DFT results

Formula  Space group  System  Functional  Remark  Result
Sr2P2Se6  R-3  -  r2SCAN+rVV10  -  formation energy -1.1 eV per atom
RbSm(CO3)2  C2/c  (001)-oriented surface, O-terminated, with O and O beneath, from the bulk band edges  HSE06  4f levels left out  electron affinity 1.5 eV
Zn(GaxRh1−x)2O4 (x = 0.25)  Fd-3m  configurationally random alloy  r2SCAN  -  volume 11 Å³ per atom
alpha-BaHf(PO4)2  -  substitutional Cl impurity at the O site (ClO), Wyckoff position 4i (0.31, 0, 0.9), at the chemical potential limit that most favours the defect  r2SCAN with HSE06 band edges  -  formation energy with Fermi level at valence band top (charge +1) -2.34 eV; formation energy with Fermi level at valence band top (charge 0) 2.36 eV; formation energy with Fermi level at valence band top (charge -1) 6.27 eV
corundum (Al2O3)  -  substitutional C impurity at the Al site complexed with a substitutional C impurity at the O site (CAl–CO)  HSE06  a level of C_Al–C_O may be missing  binding energy (positive if they attract) (Fermi level at mid-gap) 4.70 eV; binding energy (positive if they attract) (between neutral defects) 5.16 eV
RhSbP  P21/c  (010) surface, ending in SbP over Rh  r2SCAN  -  surface energy 1.2 J/m²
TiAuIn  F-43m  (110)-oriented surface, TiAuIn-terminated, with TiAuIn beneath  r2SCAN  -  surface energy 1.7 J/m²
Hf(S1−xOx)2 (x = 0.372)  P-3m1  configurationally random alloy  r2SCAN+rVV10  -  formation energy -2.4 eV per atom
Mg5Se4S  Immm  Mg vacancy (VMg), at (0, 0, 0) on Wyckoff site 2a, growth optimized to form this defect  r2SCAN with HSE06 band edges  further charges may be stable  formation energy with Fermi level in mid gap 0.15 eV
LaPdIn2  Cmcm  (010)-oriented surface, La-terminated, with 2 In beneath  r2SCAN  -  tensile surface stress averaged over directions 0.4 N/m
MgGeO3 ilmenite  -  O vacancy (VO)  DD-RSH-CAM  -  transition level above valence band (-1/-2) 7.14 eV; transition level below conduction band (-1/-2) 0.54 eV
tungstenite (WS2)  P63/mmc  Na interstitial (Na_i), optimal growth conditions for forming the defect  r2SCAN+rVV10 with HSE06 band edges  -  formation energy with Fermi level at valence band top (charge +1) 0.17 eV; formation energy with Fermi level at valence band top (charge 0) 1.68 eV
YAu3  Pmmn  (001) surface, ending in 2 Au over YAu  r2SCAN  -  tensile surface stress averaged over directions 2.2 N/m
Mg2RhPd  Fm-3m  neutral Rh vacancy (VRh), Rh-rich  r2SCAN  -  formation energy 0.9 eV
cubic CsGeBr3  Pm-3m  (221)-oriented surface, terminated by a half-occupied layer of GeBr2, with CsBr beneath, from the bulk band edges  HSE06  -  electron affinity 3.5 eV
3C-GaP  -  Ga self-interstitial (Ga_i)  r2SCAN with HSE06 band edges  -  unpaired electrons (charge +2) 1; unpaired electrons (charge +1) 0.00
ThNBr  P4/nmm  substitutional Tm impurity at the Th site (TmTh)  HSE06  4f levels left out  transition level above valence band (+3/-1) 0.89 eV; transition level below conduction band (+3/-1) 2.74 eV
GaAl7O12  R-3  substitutional Mn impurity at the Ga site (MnGa)  r2SCAN with HSE06 band edges  -  zero phonon line (electron capture at charge +1) 4.16 eV; relaxation energy (electron capture at charge +1) 1.40 eV; mean phonon energy (electron capture at charge +1) 88 meV; lower bound on the Huang Rhys factor (electron capture at charge +1) 15.8; classical barrier to nonradiative capture (electron capture at charge +1) 1.37 eV; emission peak if radiative (electron capture at charge +1) 2.77 eV
Mg4ZnSe5  R3m  V on Mg's site, site 3a at 0 0 0.4, in the growth that favours it most  r2SCAN+rVV10 with HSE06 band edges  -  formation energy with Fermi level in mid gap 0.93 eV
ordered crystalline InGaZnO4  -  Na diffusing interstitially, charge state +1  r2SCAN  -  migration barrier (along [0 1 0]) 0.79 eV; upper bound on the migration barrier (within the (0 0 1) plane) 1.23 eV
paraelectric SrBi2Ta2O9  I4/mmm  (101)-oriented surface, terminated by a half-occupied layer of O, with Sr beneath and, on the other side, terminated by a half-occupied layer of O, with Bi beneath  r2SCAN  -  mean tensile surface stress averaged over directions -0.1 N/m
BaSi2O2N2  Pbcn  N vacancy (VN)  r2SCAN with HSE06 band edges  -  transition level above valence band (+3/+2) 0.64 eV; transition level below conduction band (+3/+2) 3.80 eV; transition level above valence band (+2/+1) 2.09 eV; transition level below conduction band (+2/+1) 2.35 eV; transition level above valence band (+1/0) 3.40 eV; transition level below conduction band (+1/0) 1.03 eV
C32H22F10N2O6  P-1  O vacancy (VO), chemical potentials from equilibrium with the compound's decomposition products, position 2i, (x, y, z) = (0.23, 0.3, 0.81)  r2SCAN+rVV10 with HSE06 band edges  -  formation energy with Fermi level in mid gap 0.86 eV
diamond-cubic Si  -  Li diffusing interstitially, charge state +1  HSE06  -  migration barrier (in all three dimensions) 0.64 eV